AlMgB4 (P6/mmm, #191); r²SCAN+rVV10; ΔE_f -0.19 eV atom⁻¹
VKN2 (Cmce, #64); r²SCAN+rVV10; ΔE_f -0.95 eV atom⁻¹
HoPb2NaO6 (Pmc2_1, #26); r2SCAN meta-GGA; ΔE_f -1.87 eV atom⁻¹
ThCu2SrS4 (P2/m, #10); r2SCAN meta-GGA; ΔE_f -1.53 eV atom⁻¹